* single Ru adatom on diamond(111), with one H on each top C atom: rev-vdW-DF2 (remark: the same calculation in r2SCAN+rVV10 missed its lab check on metal adatoms; it has partly or wholly broken a bond of the surface) adatom adsorption energy, E_ads = E(slab+atom) − E(slab) − E(atom) -1.248 eV
* a single W adatom on bare AlN(10-10): HSE06+D3(BJ)//r²SCAN+rVV10 (remark: the same calculation in r2SCAN+rVV10 missed its lab check on metal adatoms) adatom adsorption energy, E_ads = E(slab+atom) − E(slab) − E(atom) -3.388 eV
* a single Ru adatom on one layer of pseudomorphic Zn on Cu(100): RPBE (remark: the same calculation in r2SCAN+rVV10 missed its lab check on metal adatoms; the adatom is metastable, as it's lower once it enters or rearranges the surface; the adatom is partly embedded, or the surface buckles under it; functionals disagree on its spin; the added element's arrangement is assumed) adatom adsorption energy, E_ads = E(slab+atom) − E(slab) − E(atom) -3.993 eV
* single Rh atom adsorbed on monolayer MoS₂: r²SCAN+rVV10 (remark: this method missed its lab check on metal adatoms) adatom adsorption energy, E_ads = E(slab+atom) − E(slab) − E(atom) -2.976 eV
* a single Au adatom on bare GaN(10-10): r²SCAN+rVV10 (remark: this method missed its lab check on metal adatoms) adatom adsorption energy, E_ads = E(slab+atom) − E(slab) − E(atom) -2.296 eV
* adsorbed Ru monomer on clean NiSi(010) (Miller indices referred to the Pnma cell with shortest edge b): r²SCAN+rVV10 (remark: this method missed its lab check on metal adatoms; the thin slab distorts; the surface is metastable, as it has a lower form) adatom adsorption energy, E_ads = E(slab+atom) − E(slab) − E(atom) -7.020 eV
* single copper adatom on Ru(0001) whose surface layer is a quarter Ta: RPBE (remark: the same calculation in r2SCAN+rVV10 missed its lab check on metal adatoms; the added element's arrangement is assumed) adatom adsorption energy, E_ads = E(slab+atom) − E(slab) − E(atom) -3.018 eV
* a single Ta adatom on Co(0001): RPBE (remark: the same calculation in r2SCAN+rVV10 missed its lab check on metal adatoms) adatom adsorption energy, E_ads = E(slab+atom) − E(slab) − E(atom) -6.006 eV